Calculated properties

## HfZr$_2$CoNi$_2$Al$_3$ (Amm2, #38), biaxial ε$_∥$ = -2%, (001) plane
GGA-PBEsol results
N(E) within ~0.2 eV of E$_F$: 0.655 states/eV per atom
elastic strain energy: 8.604 meV/atom
mean biaxial stress (tension positive): -4.748 GPa